DFT results

Within OFR2, Fe3Ir (space group P4/mmm, No. 123) is found to have a mass density of 12.04 g/cm³ and a total DOS at the Fermi energy of 0.57 per eV per atom.

Eu2SiO4 (space group P21/c) was studied in r²SCAN, where its net spin moment equals 2.0 μB/atom. In experiments on Eu2SiO4 (orthorhombic, Pnma), the saturation moment per atom is 1.71 μB (powder, 0 K).

Within r²SCAN+D4, AuGeTe (space group P-3m1) is found to have an E_form of 0.1 eV atom⁻¹.

Within r²SCAN, ZnGa2SnP4 (space group I-42m, No. 121) is found to have a modulus of rigidity of 50 GPa and a modulus of elasticity of 124 GPa.